Calculations on K2AlGaS4 in C2, monoclinic with HSE (remark: doubtful: it includes the strain energy of another functional's geometry) yield an energy of mixing from KAlS2 and KGaS2 in the C2/c structure of 1.801 meV/atom.